{"compound": "Y2In2Sc4Al3GaN12", "space_group": "C2", "method": "B3LYP", "remark": "doubtful: it includes the strain energy of another functional's geometry", "excess enthalpy over a mechanical mixture of C2 YInSc2Al2N6 and C2 YInSc2Ga2N6 [meV per atom]": -2.262}
{"compound": "Y2In2Sc4AlGa3N12", "space_group": "C2", "method": "LDA", "remark": "doubtful: it includes the strain energy of another functional's geometry", "excess enthalpy over a mechanical mixture of C2 YInSc2Al2N6 and C2 YInSc2Ga2N6 [meV per atom]": -2.682}